Computed values

At the r2SCAN+rVV10 level, AlBe2Cd2Ag2BS8 (P-4, No. 81) shows a formation energy per atom of -0.79 eV per atom. At the r2SCAN+rVV10 level, Al4Tb3PrCa4Te16 (P-1, No. 2) (remark: 4f moments left out) shows a magnetic moment per atom of 0.00 Bohr magnetons per atom. According to r2SCAN+U+rVV10, CuCo3Si4O10Cl3 (Cm) has a K_0 of 60 GPa. At the r2SCAN level, Nb15ScBa5O23F2 (I4mm, No. 107) shows a mass per unit volume of 6.67 g/cm³, a ΔE vs. competing phases of 38 meV per atom, a cohesive energy (E_coh) of 6.61 eV per atom and a DOS at E_F of 0.21 per eV per atom. According to r2SCAN, CoFeZr (Imma, No. 74) has a K_0 of 146 GPa. At the RPBE level, the (01-12) surface of YZr2N3 (P-3m1) (slab: large) shows a DFT-RPBE adsorption energy E_ads of F of -2.22 eV. According to r2SCAN, Al4Zn3O9 (C2/c, No. 15) has a self-trapping energy E_ST of a hole of 0.81 eV and a self-trapped hole level depth of 2.03 eV. According to HSE06, CuVMo3S8 (R3m) has a computed band gap of 0.25 eV. At the vdW-DF-cx level, In3Au7Pd8 (Cmmm, No. 65) shows a magnetic moment per atom of 0.00 Bohr magnetons per atom. According to r2SCAN, Na2ScInS4 (P2/m) has a magnetic moment per atom of 0.00 Bohr magnetons per atom. At the r2SCAN level, the (110) ZnCdO2 surface (Pmc2_1, No. 26) shows an E_vac − E_VBM of 5.59 eV. According to r2SCAN, the (100) Re2MgN4 surface (Pbcn, No. 60) has an E_vac − E_VBM of 2.42 eV. At the r2SCAN+rVV10 level, WO2F2 (R3c) shows a modulus of rigidity of 19 GPa and an elastic modulus (E) of 44 GPa. According to r2SCAN, Sn4HfMg4GeF30 (P1, No. 1) has a K_0 of 19 GPa. According to r2SCAN+rVV10, the (-111) surface of LiGdHg14Be4Se20 (P1) has a surface energy per unit area of 0.45 J/m^2. At the r2SCAN level, a neutral Ni vacancy in Lu15Co19Ni14 (R3m) (Ni-rich) shows a formation enthalpy of 0.09 eV. At the PBEsol level, ZrYN2 (R-3m, No. 166) shows a modulus of rigidity of 153 GPa and an elastic modulus (E) of 372 GPa. At the HSE06 level, olivine-type SnMg2Se4 shows a computed band gap of 2.35 eV. At the PBEsol level, pyrochlore Y2Ge2O7 (Fd-3m) shows a K_0 of 206 GPa. At the r2SCAN+rVV10 level, InAg3Sb2S6 (R3, No. 146) shows a magnetic moment per atom of 0.00 Bohr magnetons per atom. At the r2SCAN level, the (210) PdY2 surface (Fd-3m, No. 227) (remark: perhaps lowered by a distortion) shows a surface energy per unit area of 1.15 J/m^2. At the r2SCAN level, Ga2Zn4Ir5Nb5Mg2Li2 (Imm2, No. 44) shows a K_0 of 180 GPa. According to HSE06, CoLi2N (P-3m1, No. 164) has a computed E_g^dir of 0.79 eV. At the r2SCAN level, ScFe2Ge (I4/mmm) shows a K_0 of 105 GPa.